Calculated properties

Calculations on Rb2Ag2HfTe4 (space group C222) with r2SCAN+rVV10 yield an energy above hull of 0.0 meV/atom, a cohesive energy of 3.61 eV/atom, a density of 5.80 g/cm³ and a formation energy with spin-orbit coupling of -0.860 eV/atom.
Calculations on K5OBrCl2 (space group Immm) with r2SCAN+rVV10 yield an energy above hull of 21 meV/atom, a cohesive energy of 3.13 eV/atom and a density of 2.24 g/cm³.